compound, space group, system, expt., functional, remark, result
Be2Cr, P63/mmc, -, -, GGA-PBE, doubtful, density of electronic states g(E) within roughly 0.4 eV on either side of the Fermi level 0.377 states/eV per atom
Y2ScGaAlN5, Cm, -, -, GGA-PBEsol, -, enthalpy of formation -1.31 eV atom⁻¹
Ga2In3As5(100) slab, Imm2, 6.3 Å thick film, -, PBE0, -, ionization energy 5.68 eV
MnP-type CrAs(100) slab, -, 5.6 Å thick film, -, r²SCAN, doubtful: it includes the strain energy of another functional's geometry, surface energy σ 1.43 J/m²
TiO2, P3221, -, TiO2 (phase not stated): formation enthalpy -939.7 kJ/mol (298.15 K), MS2, doubtful: it includes the strain energy of another functional's geometry, enthalpy of formation -2.99 eV atom⁻¹
Ru3Rh, Pmmn, -, -, GGA-PBE, without LO-TO splitting, top zone-centre optical mode 246 cm⁻¹
MnLiAs(100) slab, P4/nmm, 7.6 Å thick film, -, GGA-PBEsol, not the ground state, average nearest-neighbor distance ⟨dNN⟩ 2.389 Å; slab thickness d between the centres of the outermost atoms 6.255 Å; shortest nearest-neighbor distance 2.305 Å
rutile SnO2(001) slab, P42/mnm, 9.6 Å thick film, -, PET-OMat-S (machine-learned potential), -, surface energy σ 1.75 J/m²
FeNi(11-20) slab, P-6m2, 6.2 Å thick film, -, GGA-PBE, -, electron work function 3.70 eV
AlScN2, P4/mmm, "neutral Sc vacancy, 32 atoms/cell", -, r²SCAN, "doubtful: the moment doesn't fit the electron count, so bands are partly filled on this k-mesh", total spin moment per cell 0.758 μ_B; largest single-site spin moment (m_max) 0.271 μ_B
BiSb3S3Te3, -, ultrathin sheet, -, LAK, doubtful, ionization energy 5.43 eV
SnSiGe2, I-42d, -, -, HSE06@PBE, -, computed band gap 0.92 eV
Na3Cl2I(10-10) slab, P-3m1, 11.0 Å thick film, -, GGA-PBEsol, -, conduction band minimum below the vacuum level 2.60 eV
Sc2GaLaO6, R3, "neutral interstitial O, 40 atoms/cell", -, GGA-PBE, -, computed largest gap near EF 4.041 eV; computed E_LUMO − E_HOMO 4.041 eV
Ga5As2Sb3, -, "(100) film, about 8 Å thick ({110} on the underlying cubic axes), with P for the outermost As", -, r²SCAN+rVV10, -, computed band gap 1.02 eV
δ-WN, P-6m2, "(11-20) surface, 5.7 Å film", -, PW91, doubtful: it includes the strain energy of another functional's geometry, surface energy σ 1.80 J/m²
SnSi3, C2/m, "(100) surface, 6.6 Å film, hydrogen-capped", -, r²SCAN, -, slab thickness between the outermost non-H nuclei 4.392 Å; smallest separation between two non-hydrogen atoms 2.349 Å
alpha-Si3N4, P31c, "neutral N vacancy (site 2 of 4), 28-atom cell, N-rich", -, GGA-PBE, doubtful, energy of formation 5.47 eV
Mg4I5Br3, Cm, -, -, LDA, doubtful: it includes the strain energy of another functional's geometry, enthalpy of formation -1.56 eV atom⁻¹
SnCSi, P3m1, "Sb at the Sn position (4-fold site), substituted fraction x = 1/8", -, GGA-PBE, -, computed E_LUMO − E_HOMO 0.000 eV
GaN, Cmc21, "C at the N position, -1.5% equibiaxial strain parallel to (11-20), C doping level 6.25%", undoped GaN (P63mc): band gap 3.5 eV (bulk), GGA-PBEsol, -, computed largest gap near EF 1.934 eV; computed E_LUMO − E_HOMO 0.000 eV
WCu2S4, -, "As at the S position in a sheet, 12.5% As doping", -, GGA-PBEsol, doubtful, ionization energy 5.47 eV
In3ScSi4O14, C2, -, -, GGA-PBE, doubtful: it includes the strain energy of another functional's geometry, enthalpy of formation -2.47 eV atom⁻¹
AlInCu2Se4(11-20) slab, P-3m1, 9.9 Å thick film, -, MACE-MPA-0 (machine-learned potential), -, surface energy σ 0.15 J/m²
Ga2Al3P3As2, Imm2, "(100) surface, 4.0 Å film", -, PW91, -, computed smallest direct gap 2.064 eV
Ga2Al3Sb4As, R3m, "(11-20) surface, 4.3 Å film", -, GGA-PBE, -, surface energy σ 0.41 J/m²
TaZr3C4, Pm-3m, -, -, GGA-PBEsol, -, density 8.555 g/cc; average nearest-neighbor distance ⟨dNN⟩ 2.302 Å; unit cell dimension a 4.604 Å; mean nearest-neighbour (NN) distance of zirconium for a coordination number of 6 2.302 Å; mean nearest-neighbour (NN) distance of tantalum for a coordination number of 6 2.302 Å
Zr2VTaC2N2, Pm, -, -, GGA-PBEsol, -, net spin moment 0.06 μB per atom
MoSi5C6, Cm, "N at the C position (site 6 of 6), substituted fraction x = 1/18", -, PET-OMAD-S (machine-learned potential), -, energy of substitution -1.96 eV
SnMoSi(0001) slab, P3212, 11.7 Å thick film, -, LDA, doubtful: it includes the strain energy of another functional's geometry, surface energy σ 1.50 J/m²
SnSTe, P3m1, "Bi at the Te position (site 2 of 2), substituted fraction x = 1/8", -, r²SCAN+D3(BJ), -, unit cell dimension a 3.893 Å; c-axis lattice parameter 12.66 Å; average distance from the impurity site to the 3 nearest atoms 2.932 Å; relative change in volume per atom 1.340 %
TiGeSi, -, "(010) thin film, ~9 Å thick, indexed on the ordered crystal's axes, outermost Ge replaced by Pd", -, GGA-PBEsol, -, density of electronic states g(E) within roughly 0.2 eV on either side of the Fermi level 0.696 states/eV per atom